## InGaZnO4 quenched into the amorphous state at 270 K ps⁻¹, O atom (bonded to 1 In, 1 Ga and 2 Zn; 3.89 Å from the defect) at interstitial H (charge +1; as a hydroxyl; nearest metals Zn at 2.3 Å, In at 2.5 Å, Zn at 2.8 Å, In at 2.9 Å and Zn at 3.1 Å)
r²SCAN results
remark: not checked against measurements; a learned potential made the glass; without the cell's charged background, about 0.2 eV higher per unit of positive charge; with the core hole its sign may differ
initial-state O 1s binding energy relative to the average for oxygen in the defect-free film: 0.80 eV
O 1s BE shift (initial state only, same atom, defective minus pristine): 0.21 eV